First-principles data

When molybdenum(III) fluoride(10-14) surface [R-3c, No. 167] (outermost layer F, subsurface MoF) is calculated with r2SCAN+U, the surface energy is 1.16 J/m2.
We ran DFT-r2SCAN on Ti2Mo2Ru(001) surface [I4/mmm, No. 139] (outermost layer a half-occupied layer of Ru, subsurface Ti) and found that its surface energy is 2.91 J/m2.
We ran DFT-r2SCAN on the (10-10) surface of LuCuO2 [P63/mmc] (ending in CuO2 over 2 Lu) and found that its surface energy is 0.94 J/m2.
We ran DFT-r2SCAN on Ni4Au2Si7(100) surface [C2/m, No. 12] (outermost layer Au, subsurface Si) and found that its surface energy is 1.46 J/m2.
We ran DFT-r2SCAN on Y2PtSn(10-1) surface [P21/m, No. 11] (outermost layer Sn, subsurface Y) and found that its surface energy is 1.19 J/m2.
We ran DFT-r2SCAN on Ta2VC2(001) surface [C2/m, No. 12] (outermost layer V, subsurface TaC) and found that its surface energy is 2.86 J/m2.
We ran DFT-r2SCAN on SrSiS3(100) surface [C2/m, No. 12] (outermost layer Sr, subsurface 2 S) and found that its surface energy is 0.28 J/m2.
When GdPtSb(110) surface [F-43m, No. 216] (outermost layer GdPtSb, subsurface GdPtSb) is calculated with DFT-r2SCAN, the surface energy is 1.19 J/m2.
We ran DFT-r2SCAN on Ca2SeS(10-17) surface [R-3m, No. 166] (outermost layer a half-occupied layer of Se, subsurface Ca) and found that its surface energy is 0.76 J/m2.
We ran DFT-r2SCAN on DyNi2P2(103) surface [I4/mmm, No. 139] (outermost layer Ni, subsurface P) and found that its surface energy is 1.11 J/m2.
When the (20-1) face of vivianite (Fe3(PO4)2·8H2O) (outermost layer 2 H, subsurface 2 O, 2 H, 2 O and P) is calculated with r2SCAN+U+rVV10, the surface energy is 0.54 J/m2.
We ran DFT-r2SCAN on the (101) surface of NdRh2Si2 [I4/mmm] (ending in half a plane of Nd over Rh) and found that its surface energy is 1.94 J/m2.
When the (103) surface of MoCo3Al2 [P4/mmm] (ending in MoCo3Al2 over MoCo3Al2) is calculated with DFT-r2SCAN, the surface energy is 2.49 J/m2.
When the (350) surface of BaCu8P4 [I4/m] (ending in Cu2P2 over BaCu4) is calculated with DFT-r2SCAN, the surface energy is 1.26 J/m2.
When the (101) surface of MnIrSi [Pnma] (ending in MnSi over Mn) is calculated with DFT-r2SCAN, the surface energy is 1.90 J/m2.
When LiEuSb(101) surface [Pnma, No. 62] (outermost layer Li, subsurface Sb) is calculated with r2SCAN+rVV10, the surface energy is 0.89 J/m2.
We ran DFT-r2SCAN on the (10-11) surface of NiAs-type VP [P63/mmc] (ending in half a plane of V over P) and found that its surface energy is 2.02 J/m2.
We ran DFT-r2SCAN on TiNb4S8(0001) surface [P63/mmc, No. 194] (outermost layer a half-occupied layer of Ti, subsurface 4 S) and found that its surface energy is 0.80 J/m2.
When monoclinic erbium oxide hydroxide(001) surface (outermost layer O, subsurface H) is calculated with DFT-r2SCAN, the surface energy is 0.43 J/m2.
When CaIn2As2(10-11) surface [R-3m, No. 166] (outermost layer In, subsurface As) is calculated with r2SCAN+rVV10, the surface energy is 0.96 J/m2.
We ran DFT-r2SCAN on RhZn5(001) surface [Immm, No. 71] (outermost layer 2 Zn, subsurface RhZn) and found that its surface energy is 1.30 J/m2.
When cobaltous chromate(011) surface [Cmcm, No. 63] (outermost layer 4 O, subsurface Cr) is calculated with r2SCAN+U, the surface energy is 0.50 J/m2.
When the (001) surface of TaW7 [P4/mmm] (ending in half a plane of TaW over 2 W) is calculated with DFT-r2SCAN, the surface energy is 4.25 J/m2.
When the (100) surface of Li5La5Si4N12 [P-4b2] (ending in Si over LiN) is calculated with DFT-r2SCAN, the surface energy is 1.31 J/m2.